First-principles data

Calculations on polar Pca2₁ ZrO2 with cation-site fractions of 3.12% Si and 3.12% Sn (no applied stress, one SQS realization with cell contents Zr30SiSnO64) with r²SCAN+rVV10 yield a Born effective charge Z* of Si (average) of 4.38 e, a Born effective charge Z* of Zr (average) of 5.35 e, a Born effective charge Z* of Sn (average) of 4.55 e and a Born effective charge Z* of O (average) of -2.65 e.